[r2SCAN] CrFe2Pt8 (C2/m): absolute value of the spin moment μS at the Cr site (SOC included) = 3.19 μ_B, absolute value of the spin moment μS at the Fe site (SOC included) = 3.41 μ_B, absolute value of the spin moment μS at the Pt site (SOC included) = 0.22 μ_B, total spin magnetization with SOC = 4.94 μB per formula unit
[r2SCAN+rVV10] Rb2NaInSb2 (Ibam): average Bader volume of Rb = 32.6 Å^3, average Bader volume of Na = 10.7 Å^3, average Bader volume of In = 25.7 Å^3, average Bader volume of Sb = 56.9 Å^3
[r2SCAN] ThMo2Si2C (P4/mmm): density of states at the Fermi level with spin-orbit coupling = 0.43 per eV per atom
[r2SCAN+rVV10] C2H16N2Na4O16P4Zn (P-1): closest O–H contact distance = 0.98 Å, closest N–H contact distance = 1.03 Å, closest C–H contact distance = 1.09 Å, closest P–O contact distance = 1.52 Å, closest Zn–O contact distance = 2.09 Å, closest Na–O contact distance = 2.23 Å
[r2SCAN] ordered Hf1.5Zr0.5Ni (Fmm2): ratio of absorption cross-section to particle volume for a small sphere suspended in water at wavelengths of 400 to 700 nm = 17 μm²/μm³, ratio of absorption cross-section to particle volume for a small sphere suspended in water at wavelengths of 700 to 1350 nm = 3.8 μm²/μm³
[r2SCAN] NaYRuH6 (F-43m): Pugh ratio (K/G) = 1.47, P-wave velocity VP = 5.65 km s⁻¹, sound velocity vT (shear mode) = 3.38 km s⁻¹, Debye-averaged speed of sound = 3.74 km s⁻¹, Debye temperature = 526 K, minimum lattice thermal conductivity κ_min = 1.5 W m-1 K-1
[r2SCAN] Ag7Zn5Sn (Imm2): electric field gradient (EFG) Vzz at tin nuclei = 4.61 ×10²¹ V/m², quadrupole asymmetry parameter for tin = 0.52
[r2SCAN] Y6SiP2S3 (C2/m): 44 component of the elastic stiffness tensor in Voigt notation = 85.3 GPa, 55 component of the elastic stiffness tensor in Voigt notation = 51.5 GPa, 66 component of the elastic stiffness tensor in Voigt notation = 49.4 GPa, 15 component of the elastic stiffness tensor in Voigt notation = 17.6 GPa, 25 component of the elastic stiffness tensor in Voigt notation = -8.4 GPa, 35 component of the elastic stiffness tensor in Voigt notation = -5.9 GPa
[r2SCAN+rVV10 shifted to the HSE06 gap] La6OsCl10 (P-1): n(589 nm) at 31° from the b axis = 2.20, principal refractive index at 589 nm (axis inclined 14° to c) = 2.05, index of refraction at 48° to the a-axis for a wavelength of 589 nm = 2.48
[r2SCAN+rVV10] Ca2LaSe3 (Immm): resistivity–mean free path product along the worst axis = 27.7 ×10⁻¹⁶ Ω m²
[r2SCAN+rVV10] Tl3Ca2PaS6 (C2/m): electron occupation of the 6s subshell per thallium atom = 1.9, occupied Tl 6s band center relative to the valence band maximum = -3.96 eV, electron occupation of the 6p subshell per thallium atom = 0.9, electron occupation of the 6d subshell per protactinium atom = 2.8, electron occupation of the 5f subshell per protactinium atom = 1.7, occupied Pa 5f band center relative to the valence band maximum = -1.31 eV
[r2SCAN] SrLa4ON4 (I4/m): electric field gradient (EFG) Vzz at strontium nuclei = 2.58 ×10²¹ V/m², quadrupole asymmetry parameter for strontium = 0.00, Sr quadrupolar coupling magnitude = 19.0 MHz, Sr NQR frequency ν_NQR (highest line) = 3.17 MHz, electric field gradient (EFG) Vzz at lanthanum nuclei = 9.47 ×10²¹ V/m², quadrupole asymmetry parameter for lanthanum = 0.55
[r2SCAN+rVV10] Ba2CaLaTe4 (P2/m): 44 component of the elastic stiffness tensor in Voigt notation = 35.5 GPa, 55 component of the elastic stiffness tensor in Voigt notation = 34.6 GPa, 66 component of the elastic stiffness tensor in Voigt notation = 23.8 GPa, 15 component of the elastic stiffness tensor in Voigt notation = -14.5 GPa, 25 component of the elastic stiffness tensor in Voigt notation = 14.9 GPa, 35 component of the elastic stiffness tensor in Voigt notation = 0.0 GPa
[r2SCAN+rVV10 shifted to the HSE06 gap] Mg(BC4N4)2·2H2O (I-42d): direct absorption onset at α = 1 μm⁻¹ = 7.35 eV, calculated offset of the absorption onset above the band gap = 0.05 eV, direct absorption onset at α = 10 μm⁻¹ = 8.24 eV, direct-transition absorption coefficient α(589 nm) = 0.00 per μm, ideal PCE at 0.5 μm absorber thickness (direct transitions only) = 0.0 %
[r2SCAN] TiNbPd2 (Pmmm): smallest palladium–palladium separation d_min = 2.76 Å, closest Ti–Nb contact distance = 2.80 Å
[r2SCAN] LaCu2Sb2 (Cmcm): lightness (L*) = 74, a* value = 1, CIE b* = 0.00, chroma in the CIE L*a*b* colour space = 1